Computed values

formula & case & functional & remark & shortest bond from adsorbate Co to surface Ti [Å] & shortest bond from adsorbate C to surface Ti [Å] & shortest bond from adsorbate Co to surface Si [Å] & shortest bond from adsorbate H to surface Ti [Å] & maximum change in Co–C bond length upon adsorption [Å] & largest change in C-C bond length on adsorption [Å] \\
\hline
CoCp2 adsorbed on bare C54-TiSi2(001) & coverage 0.64 per nm², intact & r²SCAN+rVV10 & partly dissociated, with a bond stretched by over 18%; the thin slab distorts; the surface is metastable, as it has a lower form & 2.54 & 2.33 & 2.17 & 2.07 & 2.151 & 0.047 \\